Computed values

cubic Sc2O3 [Ia-3], Al on Sc's site next to Al on Sc's site, charge +1, C1 symmetry
functional: RPBE at r2SCAN's lattice
mean distance from Al to 3 O neighbours (for the defect's Al with the shorter distance to its nearest O): 1.893 Å
mean distance from Al to 5 O neighbours (for the defect's Al with the longer distance to its nearest O): 1.955 Å

TiN [Fm-3m], ordered C-for-N substitution (1 per 8 N sites), neutral Ti8N7C cell of symmetry Fm-3m, in tension along [100], other stresses relaxed
functional: DFT-r2SCAN
strain energy (at 15% tensile strain): 198.1 meV/atom
strain energy (at 17.5% tensile strain): 242.9 meV/atom
strain energy (at 20% tensile strain): 286.3 meV/atom